Simulation summary

PBEsol run on MgSSe3Zn3 (Pmm2, no. 25) finished: ε(0) = 9.3
HSE06 run on MoV (P4/nmm, no. 129), (4+4) SL finished: formation energy from the elements = -0.06 eV atom⁻¹
HSE06 run on L12 Al3Ti, biaxial ε_∥ = +1%, (001) plane (remark: without LO-TO splitting) finished: highest Γ-point phonon frequency = 349 cm^-1
PET-OMat-S (machine-learned potential) run on Sc2TeSe3 (P1), -1.5% biaxial strain in the (010) plane (remark: without LO-TO splitting) finished: highest Γ-point phonon frequency = 277 cm^-1